Calculated properties

| Crystal | Space group | Functional | Birefringence (extraordinary less ordinary index) |
|---|---|---|---|
| cubic Mg4Li4AsP3 | P-43m | PBEsol | 0.000 |
| In3GaP4 | P-43m | PBEsol | 0.000 |